DFT results

When Hf2Ni (I4/mcm) is calculated with r²SCAN, the hyperbolic bandwidth is 0.00 eV.
When Rh9Si2Sn3Y3 (P-62m) is calculated with r2SCAN + SOC (remark: The undoped crystal's own electrons and holes change the coefficient by 10 μV/K or more up to 10²¹ per cm³ at 300 K, up to 10²¹ at 600 K and up to 10²¹ at 900 K, and the second set's often at heavier doping and lower temperature too. Those values, of which some even have their sign reversed, hang on the overlap, and on giving electrons and holes the same relaxation time. HSE06 gives these bands no gap), the Seebeck tensor component Saa at 300 K without doping is -9 μV/K and the Seebeck tensor component Saa at 600 K without doping is -15 μV/K.
When the 193Ir Mössbauer spectrum of SrIr4Si3 (P4/mmm) is calculated with r²SCAN, the quadrupole splitting (QS) at the Ir site is 0.93 mm/s, the electric field gradient Vzz at Ir is 6.05 ×10²¹ V/m² and the asymmetry parameter of the electric field gradient at Ir is 0.03.
We ran r²SCAN on the 193Ir Mössbauer spectrum of Ir2Mg2Si (P4/mbm) and found that its quadrupole splitting (QS) at the Ir site is -1.65 mm/s, its electric field gradient Vzz at Ir is -10.7 ×10²¹ V/m² and its asymmetry parameter of the electric field gradient at Ir is 0.11.
We ran r²SCAN on FeMg14Zn (Amm2) and found that its average Bader volume of Fe is 50.2 Å^3 and its average Bader volume of Zn is 41.6 Å^3.
When Sc6Co5Ga (Immm) is calculated with r2SCAN + SOC, the magnetocrystalline anisotropy K is 0.022 MJ/m³ and the MCA energy is 0.0054 meV per magnetic atom.
When FeCo2Pt (I-4m2) is calculated with r2SCAN + SOC, the orbital contribution to the Fe magnetic moment with spins oriented along the c axis is 0.065 μB, the mL(Fe) with spins along the a direction is 0.062 μB and the mL(Pt) with spins along the a direction is 0.091 μB.
When As2Zr (Pnma) is calculated with r2SCAN + SOC (remark: The undoped crystal's own electrons and holes change the coefficient by 10 μV/K or more up to 10²⁰ per cm³ at 300 K, up to 10²¹ at 600 K and up to 10²¹ at 900 K, and the second set's often at heavier doping and lower temperature too. Those values, of which some even have their sign reversed, hang on the overlap, and on giving electrons and holes the same relaxation time. r2SCAN can close a real gap. HSE06 gives these bands no gap), the intrinsic thermopower at 900 K is -11 μV/K.